RbPbSbBr4Cl2 in C2 by DFT (PBEsol) → highest zone-centre vibration of the computed cell 214.6 cm⁻¹, energy of mixing from RbPbSbCl6 and RbPbSbBr6 in the P312 structure -0.688 meV/atom